Simulation summary

Measurements on undoped SiO2 (amorphous, fused silica) find a band gap of 8.7 eV. When the point defect F_O (site 1 of 3) in keatite (silicon dioxide) (#96) (substitution level 1/24) is calculated with HSE06 hybrid DFT, the calculated largest Eg near the Fermi energy is 3.294 eV, the calculated energy gap between occupied and unoccupied states is 3.031 eV and the total spin magnetic moment of the cell is 1 μ_B.